Task: estimate the SCAN result for ZrTiCo₂Si₂ (Imma) (remark: doubtful: it includes the strain energy of another functional's geometry).
Answer: energy of mixing from ZrCoSi and TiCoSi in the P4/nmm structure 23.91 meV/atom